{"formula": "amorphous gallium zinc oxide with an atomic Ga:Zn ratio of 1:1", "case": "O atom (bonded to 1 Ga and 3 Zn; 3.96 Å from the defect) at an O vacancy (charge 0; the missing O was bonded to 2 Ga and 1 Zn; nearest metals Zn at 1.4 Å, Ga at 1.7 Å, Ga at 3.0 Å, Ga at 3.1 Å and Ga at 3.4 Å)", "xc": "DFT-r2SCAN", "remark": "not checked against measurements; a learned potential made the glass; with the core hole its sign may differ", "initial-state contribution to the O 1s binding energy shift from the average over O atoms in the defect-free film [eV]": 0.25, "initial-state ΔBE(O 1s) vs. the same atom without the defect [eV]": -0.07}
{"formula": "a-InGaZnO (In:Ga:Zn = 1:4:1)", "case": "O atom (bonded to 2 Ga and 1 Zn; to 2 Ga and 2 Zn without the defect; 2.93 Å from the defect) at an O vacancy holding two H (charge 0; as two H on metals; the missing O was bonded to 1 In, 1 Ga and 1 Zn; nearest metals Zn at 2.1 Å, Ga at 2.2 Å, In at 2.6 Å, Ga at 2.8 Å and Zn at 3.1 Å)", "xc": "DFT-r2SCAN", "remark": "not checked against measurements; a learned potential made the glass; with the core hole its sign may differ", "initial-state contribution to the O 1s binding energy shift from the average over O atoms in the defect-free film [eV]": 0.35, "initial-state ΔBE(O 1s) vs. the same atom without the defect [eV]": 0.00}
{"formula": "amorphous Ga-Zn oxide (Ga:Zn = 2:1)", "case": "O atom (bonded to 3 Ga; 2.95 Å from the defect) at interstitial H (charge +1; as a hydroxyl; nearest metals Zn at 2.3 Å, Ga at 2.4 Å, Ga at 2.9 Å, Zn at 3.0 Å and Ga at 3.1 Å)", "xc": "DFT-r2SCAN", "remark": "not checked against measurements; a learned potential made the glass; includes a lasting rearrangement of the glass; without the cell's charged background, about 0.2 eV higher per unit of positive charge; with the core hole its sign may differ", "initial-state contribution to the O 1s binding energy shift from the average over O atoms in the defect-free film [eV]": 0.30, "initial-state ΔBE(O 1s) vs. the same atom without the defect [eV]": 0.14}
{"formula": "amorphous indium gallium oxide with an atomic In:Ga ratio of 1:2", "case": "O atom (bonded to 3 Ga; 2.58 Å from the defect) at interstitial H (charge -1; as H on metal; nearest metals Ga at 1.5 Å, Ga at 2.5 Å, Ga at 3.0 Å, Ga at 3.1 Å and Ga at 3.3 Å)", "xc": "DFT-r2SCAN", "remark": "not checked against measurements; a learned potential made the glass; usually not the lowest form at this charge; without the cell's charged background, about 0.2 eV higher per unit of positive charge; with the core hole its sign may differ", "initial-state contribution to the O 1s binding energy shift from the average over O atoms in the defect-free film [eV]": 0.21, "initial-state ΔBE(O 1s) vs. the same atom without the defect [eV]": -0.11}
{"formula": "amorphous indium gallium oxide with an atomic In:Ga ratio of 2:1", "case": "O atom (bonded to 2 In and 2 Ga; 3.77 Å from the defect) at an O vacancy (charge 0; the missing O was bonded to 1 In and 2 Ga; nearest metals In at 1.5 Å, Ga at 1.9 Å, In at 3.2 Å, Ga at 3.2 Å and Ga at 3.4 Å)", "xc": "DFT-r2SCAN", "remark": "not checked against measurements; a learned potential made the glass; includes a lasting rearrangement of the glass; with the core hole its sign may differ", "initial-state contribution to the O 1s binding energy shift from the average over O atoms in the defect-free film [eV]": 0.05, "initial-state ΔBE(O 1s) vs. the same atom without the defect [eV]": -0.03}
{"formula": "amorphous In-Ga oxide (In:Ga = 1:1)", "case": "O atom (neighbours In at 2.06 Å (which has 5 O), In at 2.10 Å (5 O), In at 2.17 Å (5 O); 2.94 Å from the defect) at interstitial H (charge -1; as H on metal; nearest metals In at 1.8 Å, In at 2.0 Å, Ga at 3.1 Å, Ga at 3.5 Å and Ga at 3.7 Å)", "xc": "DFT-r2SCAN", "remark": "not checked against measurements; a learned potential made the glass; usually not the lowest form at this charge; without the cell's charged background, about 0.2 eV higher per unit of positive charge; with the core hole its sign may differ", "initial-state contribution to the O 1s binding energy shift from the average over O atoms in the defect-free film [eV]": 0.03, "initial-state ΔBE(O 1s) vs. the same atom without the defect [eV]": -0.72}
{"formula": "a-InGaZnO (In:Ga:Zn = 2:3:1)", "case": "O atom (bonded to 2 In and 1 Ga; 3.67 Å from the defect) at an O vacancy (charge 0; the missing O was bonded to 2 Ga and 1 Zn; nearest metals Ga at 1.6 Å, Ga at 1.7 Å, Zn at 2.7 Å, Ga at 3.4 Å and Zn at 3.5 Å)", "xc": "DFT-r2SCAN", "remark": "not checked against measurements; a learned potential made the glass; with the core hole its sign may differ", "initial-state contribution to the O 1s binding energy shift from the average over O atoms in the defect-free film [eV]": -0.36, "initial-state ΔBE(O 1s) vs. the same atom without the defect [eV]": 0.03}
{"formula": "a-InGaZnO (In:Ga:Zn = 3:2:1)", "case": "O atom (bonded to 1 Ga and 3 Zn; 2.71 Å from the defect) at an O vacancy holding one H (charge +1; as H on metal; the missing O was bonded to 1 In, 1 Ga and 2 Zn; nearest metals In at 2.0 Å, Zn at 2.1 Å, Zn at 2.3 Å, Ga at 2.5 Å and In at 3.6 Å)", "xc": "DFT-r2SCAN", "remark": "not checked against measurements; a learned potential made the glass; includes a lasting rearrangement of the glass; without the cell's charged background, about 0.2 eV higher per unit of positive charge; with the core hole its sign may differ", "initial-state contribution to the O 1s binding energy shift from the average over O atoms in the defect-free film [eV]": 0.34, "initial-state ΔBE(O 1s) vs. the same atom without the defect [eV]": 0.35}
{"formula": "amorphous Ga-Zn oxide (Ga:Zn = 5:1)", "case": "O atom (bonded to 3 Ga; 2.91 Å from the defect) at an O vacancy (charge 0; the missing O was bonded to 3 Ga; nearest metals Ga at 1.5 Å, Ga at 1.6 Å, Ga at 2.8 Å, Ga at 3.1 Å and Ga at 3.7 Å)", "xc": "DFT-r2SCAN", "remark": "not checked against measurements; a learned potential made the glass; with the core hole its sign may differ", "initial-state contribution to the O 1s binding energy shift from the average over O atoms in the defect-free film [eV]": 0.01, "initial-state ΔBE(O 1s) vs. the same atom without the defect [eV]": 0.20}
{"formula": "melt-quenched amorphous InGaZnO4 (quench rate 3 K/ps)", "case": "O atom (bonded to 1 In, 1 Ga and 2 Zn; 2.79 Å from the defect) at an O vacancy holding one H (charge -1; as H on metal; the missing O was bonded to 2 Ga and 2 Zn; nearest metals Ga at 1.6 Å, Zn at 1.7 Å, Zn at 2.0 Å, Ga at 2.5 Å and Zn at 3.4 Å)", "xc": "DFT-r2SCAN", "remark": "not checked against measurements; a learned potential made the glass; it may ionize in a larger cell; metals trap two of the electrons, and in HSE06 such forms are almost never as stable as charge +1; without the cell's charged background, about 0.2 eV higher per unit of positive charge; with the core hole its sign may differ", "initial-state contribution to the O 1s binding energy shift from the average over O atoms in the defect-free film [eV]": -0.16, "initial-state ΔBE(O 1s) vs. the same atom without the defect [eV]": -0.04}
{"formula": "amorphous In-Zn oxide (In:Zn = 2:1)", "case": "O atom (bonded to 3 In and 1 Zn; 3.96 Å from the defect) at interstitial H (charge -1; as H on metal; nearest metals Zn at 1.7 Å, In at 2.0 Å, Zn at 2.5 Å, In at 3.1 Å and In at 3.3 Å)", "xc": "DFT-r2SCAN", "remark": "not checked against measurements; a learned potential made the glass; usually not the lowest form at this charge; includes a lasting rearrangement of the glass; without the cell's charged background, about 0.2 eV higher per unit of positive charge; with the core hole its sign may differ", "initial-state contribution to the O 1s binding energy shift from the average over O atoms in the defect-free film [eV]": -0.45, "initial-state ΔBE(O 1s) vs. the same atom without the defect [eV]": 0.24}
{"formula": "amorphous In-Zn oxide (In:Zn = 1:5)", "case": "O atom (neighbours Zn at 2.02 Å (which has 3 O), Zn at 2.05 Å (4 O), Zn at 2.08 Å (4 O), Zn at 2.11 Å (4 O), Zn at 2.17 Å (4 O); 2.75 Å from the defect) at an O vacancy (charge 0; the missing O was bonded to 4 Zn; nearest metals Zn at 1.7 Å, Zn at 1.8 Å, Zn at 1.9 Å, Zn at 2.1 Å and Zn at 3.2 Å)", "xc": "DFT-r2SCAN", "remark": "not checked against measurements; a learned potential made the glass; it may ionize in a larger cell; with the core hole its sign may differ", "initial-state contribution to the O 1s binding energy shift from the average over O atoms in the defect-free film [eV]": 0.45, "initial-state ΔBE(O 1s) vs. the same atom without the defect [eV]": 0.29}
{"formula": "amorphous indium zinc oxide with an atomic In:Zn ratio of 1:3", "case": "O atom (bonded to 2 In and 2 Zn; 3.21 Å from the defect) at interstitial H (charge -1; as a hydroxyl; nearest metals Zn at 2.4 Å, Zn at 2.4 Å, Zn at 2.7 Å, Zn at 2.8 Å and Zn at 2.9 Å)", "xc": "DFT-r2SCAN", "remark": "not checked against measurements; a learned potential made the glass; it may ionize in a larger cell; metals trap two of the electrons, and in HSE06 such forms are almost never as stable as charge +1; includes a lasting rearrangement of the glass; without the cell's charged background, about 0.2 eV higher per unit of positive charge; with the core hole its sign may differ", "initial-state contribution to the O 1s binding energy shift from the average over O atoms in the defect-free film [eV]": 0.49, "initial-state ΔBE(O 1s) vs. the same atom without the defect [eV]": 0.06}
{"formula": "amorphous gallium zinc oxide with an atomic Ga:Zn ratio of 1:2", "case": "O atom (bonded to 1 Ga and 2 Zn; to 1 Ga and 3 Zn without the defect; 3.60 Å from the defect) at interstitial H (charge -1; as a hydroxyl; nearest metals Zn at 2.2 Å, Zn at 2.4 Å, Zn at 2.5 Å, Zn at 2.6 Å and Zn at 2.7 Å)", "xc": "DFT-r2SCAN", "remark": "not checked against measurements; a learned potential made the glass; metals trap two of the electrons, and in HSE06 such forms are almost never as stable as charge +1; includes a lasting rearrangement of the glass; without the cell's charged background, about 0.2 eV higher per unit of positive charge; with the core hole its sign may differ", "initial-state contribution to the O 1s binding energy shift from the average over O atoms in the defect-free film [eV]": -0.52, "initial-state ΔBE(O 1s) vs. the same atom without the defect [eV]": -0.70}
{"formula": "amorphous gallium zinc oxide with an atomic Ga:Zn ratio of 1:5", "case": "O atom (neighbours Zn at 1.95 Å (which has 4 O), Zn at 1.97 Å (4 O), Zn at 2.01 Å (4 O), Ga at 2.05 Å (3 O); 2.4 Å from the defect) at an O vacancy holding one H (charge -1; as H on metal; the missing O was bonded to 2 Ga and 1 Zn; nearest metals Ga at 1.4 Å, Ga at 1.6 Å, Zn at 1.7 Å, Zn at 3.2 Å and Zn at 3.3 Å)", "xc": "DFT-r2SCAN", "remark": "not checked against measurements; a learned potential made the glass; it may ionize in a larger cell; metals trap two of the electrons, and in HSE06 such forms are almost never as stable as charge +1; without the cell's charged background, about 0.2 eV higher per unit of positive charge; with the core hole its sign may differ", "initial-state contribution to the O 1s binding energy shift from the average over O atoms in the defect-free film [eV]": -0.16, "initial-state ΔBE(O 1s) vs. the same atom without the defect [eV]": -0.63}